Computed values

PET-OMat-S (machine-learned potential) predicts that Rb2ZrI3Br3 (space group R-3m) (SL with (m, n) = (2, 2)) has a heat of formation of -1.56 eV/atom. DFT (PBEsol) gives ordered FeCo2Al0.5Ga0.5 (space group P4/mmm) (SL with (m, n) = (1, 1)) a density of states within about 0.4 eV of the Fermi energy of 0.499 states/eV per atom, a spin polarization ratio near the Fermi energy of -13.69 % and a largest on-site spin moment of 2.728 Bohr magnetons. MACE-MPA-0 (machine-learned potential) predicts that YCoBi2 (space group P4/nmm) has a bulk modulus B0 of 66 GPa. DFT-LDA gives NbNi3 (space group P63/mmc) a density of states within about 0.4 eV of the Fermi energy of 0.605 states/eV per atom.